DFT results

We ran r²SCAN+rVV10 on an m-HfO2 (001) slab in vacuum (P21/c, 6 cation layers) (2×1 cell, bare, doped with 2 Gd for Hf and 1 O vacancy per 53 Å² cell, dopants in the second cation layer) (remark: this method missed its lab check; includes a move of the O vacancy to the surface; the doped film is only metastable with the dopants in the middle) and found that its segregation energy (mid-film reference, negative values favorable) is -0.444 eV per Gd.

We ran one-shot HSE06 on r²SCAN+rVV10 orbitals and geometries on an m-Hf0.5Zr0.5O2 (-111) slab in vacuum (P21/c, 6 cation layers) (Hf and Zr in alternate planes, bare, doped with 2 Gd for Hf and 1 O vacancy per 44 Å² cell, dopants in the outermost cation layer) (remark: the same calculation in r2SCAN+rVV10 missed its lab check) and found that its segregation energy (mid-film reference, negative values favorable) is -1.122 eV per Gd.